Computed values

formula & symmetry & theory & remark & volume [Å³/atom] \\
\hline
Ba2Sr2Bi2S & I4/mmm & SOGGA & - & 38.6 \\
ZrAuNi4 & F-43m & EAM (force field) & - & 13.3 \\
La4Sn3PbO4 & I4mm & TM & - & 23.1 \\
Sr2Ti2Bi2OF2 & I4/mmm & GGA-PBEsol & - & 19.8 \\
Ba2AgSn2 & C2/m & r2SCAN meta-GGA & doubtful: this method may have relaxed the cell to another structure than the given one & 35.2 \\
GaSiO3 & P-31m & HSE06 hybrid DFT & - & 11.4 \\
InGaTeS5 & P1 & r2SCAN meta-GGA & - & 27.7 \\
Nb5Rh & P2/m & HSE06 hybrid DFT & - & 17.0 \\
Sc6RuTeSe & P-6 & GGA-PBEsol & - & 20.3 \\
Rh3Ni & Pmmm & r2SCAN meta-GGA & - & 13.0 \\
Sc6Zn6SnSi2 & C2/m & DFT-LDA & - & 16.7 \\
Cd2HgZn2S5 & Cm & HSE06 hybrid DFT & - & 23.2 \\